1. AuSn2Sb [R3m], (11-20) surface, 4.1 Å film: r2SCAN+rVV10 (remark: doubtful: it includes the strain energy of another functional's geometry) surface energy γ 0.55 J/m²
2. CaMg₂Cu₄ [I4/mcm, no. 140], (101) facet, slab thickness = 11.1 Å: SevenNet-0 (machine-learned potential) surface energy γ 0.79 J/m²
3. CsO₂Cl [Cmcm, no. 63], (100) facet, slab thickness = 12.9 Å: DFT (r2SCAN) surface energy γ 0.23 J/m²
4. MnSbSe₂Br [Pnma, no. 62], (010) facet, slab thickness = 7.9 Å: PET-OMat-S (machine-learned potential) (remark: not the ground state) surface energy γ 0.22 J/m²
5. Li₆NCl₃ [P3̄m1, no. 164], (112̄0) facet, slab thickness = 5.4 Å: DFT (r2SCAN) surface energy γ 0.49 J/m²
6. CeN [Fm3̄m, no. 225], (110) facet, slab thickness = 3.5 Å: DFT-PBEsol surface energy γ 1.44 J/m²
7. Rb2NiAs2 [Cmcm], (100) surface, 10.2 Å film: BEEF-vdW (remark: doubtful: it includes the strain energy of another functional's geometry) surface energy γ 0.34 J/m²
8. WMn₂Ga [Fm3̄m, no. 225], (110) facet, slab thickness = 4.1 Å: DFT (r2SCAN) (remark: doubtful) surface energy γ 1.87 J/m²
9. CsRbPdS₂ [Imm2, no. 44], (010) facet, slab thickness = 11.0 Å: PET-MAD-S 1.6 (machine-learned potential) surface energy γ 0.52 J/m²
10. Nb₅Mo [P4/mmm, no. 123], (110) facet, slab thickness = 9.2 Å: r2SCAN+SOC surface energy γ 2.36 J/m²
11. Ti₂Ge [I4/mmm, no. 139], (001) facet, slab thickness = 21.4 Å: DFT (r2SCAN) surface energy γ 1.63 J/m²
12. Ti₅Rh₄Pt [P4/mmm, no. 123], (110) facet, slab thickness = 8.2 Å: PET-MAD-S 1.6 (machine-learned potential) surface energy γ 2.04 J/m²
13. YAlN₂ [Pna2₁, no. 33], (010) facet, slab thickness = 7.0 Å: DFT (LDA) (remark: doubtful: it includes the strain energy of another functional's geometry) surface energy γ 1.67 J/m²
14. ZnSe [P42/mnm], (100) surface, 10.3 Å film: DFT (r2SCAN) surface energy γ 0.26 J/m² [measured: ZnSe (F-43m): surface energy = 0.6 J/m² ((110) face, fracture energy, fracture experiments)]
15. Au2SnBi [Pmmn], (100) surface, 4.4 Å film: vdW-DF3-opt1 (remark: doubtful: it includes the strain energy of another functional's geometry) surface energy γ 0.69 J/m²
16. ramsdellite-type TiO₂, (100) facet, slab thickness = 18.8 Å: hybrid DFT (HSE06) (remark: doubtful: it includes the strain energy of another functional's geometry) surface energy γ 0.53 J/m² [measured: TiO2 (rutile, P42/mnm): mean surface energy = 2.2 J/m² (anhydrous surface)]
17. Ti₃MoAl₂ [P3̄m1, no. 164], (101̄0) facet, slab thickness = 3.9 Å: EAM (force field) surface energy γ 1.39 J/m²
18. PtPdZn₄ [C2/m, no. 12], (100) facet, slab thickness = 12.2 Å: hybrid DFT (HSE06) (remark: doubtful: it includes the strain energy of another functional's geometry) surface energy γ 0.91 J/m²
19. La2InGa [Fm-3m], (110) surface, 10.8 Å film: DFT-PBEsol surface energy γ 0.87 J/m²
20. γ-CuTi-type TiAg, (101) facet, slab thickness = 10.8 Å: HISS (remark: doubtful: it includes the strain energy of another functional's geometry) surface energy γ 1.92 J/m²
21. HfZr3Pd2 [P4mm], (110) surface, 4.7 Å film: DFT-PBEsol surface energy γ 1.87 J/m²
22. PtGaSi [P4/nmm, no. 129], (101) facet, slab thickness = 10.1 Å: DFT-PBEsol surface energy γ 1.06 J/m²
23. Au2Ag2SnBi [I4mm], (100) surface, 6.2 Å film: r2SCAN+SOC (remark: doubtful: it includes the strain energy of another functional's geometry) surface energy γ 0.69 J/m²
24. MgScRhZn [F-43m], (110) surface, 6.8 Å film: DFT-PBEsol surface energy γ 1.35 J/m²